Calculated properties

At the PBEsol ΔSCF on r²SCAN geometries level, a defect pair of the H interstitial and Cl incorporated on the O sublattice in cuprite red copper oxide (charge -2, atom: Cu with 1 H at 1.76 Å, 1 O at 2.04 Å and 4 Cu at 2.45 to 2.64 Å, 1.4 Å from the defect) (remark: such values missed their lab check, which had only other elements) shows a binding-energy shift of the Cu 2p photoemission peak from its position in the defect-free material of -0.92 eV.

According to PBEsol ΔSCF on r²SCAN geometries, Cu on Ga's site next to a vacancy of As in zinc-blende GaAs [F-43m] (charge +1, atom: Cu with 3 As at 2.30 Å, part of the defect) (remark: such values missed their lab check, which had only other elements; one k-point can split like atoms by about 0.3 eV) has a Cu 2p core-level binding energy shift relative to substitutional Cu on the Ga site in charge state -2 of 0.77 eV.